DFT results

According to optB88-vdW//rev-vdW-DF2, the CHC adlayer on Mo/Si-terminated t-MoSi₂(110) (1.25 nm² surface supercell) (remark: not checked against measurements; the surface itself rearranges; at best metastable in rev-vdW-DF2) has an E_f per adsorbate at 9.6 nm⁻² (average, referenced to CH₄(g) and H₂(g)) of 3.76 eV.
At the PBE0-D3(BJ)//ωB97X-D3(BJ) level, the gas-phase dissociative ionization e⁻ + GeBr3I → GeBr2I + Br⁺ + 2 e⁻ (remark: not checked against measurements) shows a thermodynamic threshold (T = 0 K) of 14.72 eV.